First-principles data

At the vdW-DF-cx level, orthorhombic KRbNa₂Cd₂Te₄ (#21) shows a hole effective mass mh* harmonically averaged over directions of 0.292 m_e, a modulus of rigidity (Hill average) of 9.35 GPa, an E_Hill of 24.25 GPa, an ω_max(Γ) of the simulation cell of 223.9 cm⁻¹, a Poisson's ratio νH in the Hill approximation of 0.297 and a longitudinal sound speed in the polycrystalline material of 2.689 km s⁻¹.
According to r²SCAN, orthorhombic SrSn₄Se₂S₃ (#71) (remark: doubtful: the gap is so narrow that the bands may be inverted) has a hole effective mass mh* harmonically averaged over directions of 0.089 m_e.
According to r2SCAN+D3(BJ), trigonal InGa₃Te₂S₂ (#156) has a hole effective mass mh* harmonically averaged over directions of 0.288 m_e.
At the MS1 level, monoclinic K₃MgZnBiO₆ (#5) (remark: doubtful) shows a hole effective mass mh* harmonically averaged over directions of 2.051 m_e.
According to mBEEF, Li2SrSe2 (P-3m1) has a hole effective mass mh* harmonically averaged over directions of 0.610 m_e.
At the WC level, cubic TiAuIn intermetallic (#216) shows a hole effective mass mh* harmonically averaged over directions of 0.978 m_e, a modulus of rigidity (Hill average) of 45.65 GPa, an E_Hill of 121.6 GPa, an elastic modulus C11 of 164.9 GPa and an elastic modulus C12 of 98.00 GPa.
At the GGA-PBEsol level, trigonal Cd₃Zn₅S₅Se₃ (#156) shows a hole effective mass mh* harmonically averaged over directions of 0.342 m_e, a modulus of rigidity (Hill average) of 24.35 GPa, an E_Hill of 65.01 GPa, an elastic modulus C11 of 98.42 GPa and an elastic modulus C12 of 51.22 GPa.
At the r2SCAN+D3(BJ) level, rhombohedral ScAs₃Se₆ (#160) shows a hole effective mass mh* harmonically averaged over directions of 0.561 m_e.
At the GGA-PBEsol level, trigonal Cs₆OS₂ (#164) (remark: doubtful) shows a hole effective mass mh* harmonically averaged over directions of 1.645 m_e.
At the r2SCAN+SOC level, RaMgPH (P3m1) shows a hole effective mass mh* harmonically averaged over directions of 0.816 m_e.
According to HSE, orthorhombic Pb₃SnS₂Se₂ (#65) (remark: doubtful: the gap is so narrow that the bands may be inverted) has a hole effective mass mh* harmonically averaged over directions of 0.073 m_e.
At the vdW-DF-cx level, trigonal HfSnPtSe₆ (hafnium tin platinum selenide) (#149) shows a hole effective mass mh* harmonically averaged over directions of 0.412 m_e.
At the DFT-LDA level, tetragonal LiAlI₄ (lithium aluminum iodide) (#82) (remark: doubtful) shows a hole effective mass mh* harmonically averaged over directions of 1.193 m_e.
At the MGGAC level, hexagonal RbNbS₂ (rubidium niobium sulfide) (#187) shows a hole effective mass mh* harmonically averaged over directions of 0.534 m_e.
According to HSE, Sn6S3Te2Se (Cm) has a hole effective mass mh* harmonically averaged over directions of 0.106 m_e.
At the DFT-LDA level, tetragonal Cs₂MgI₄ (cesium magnesium iodide) (#139) shows a hole effective mass mh* harmonically averaged over directions of 0.893 m_e.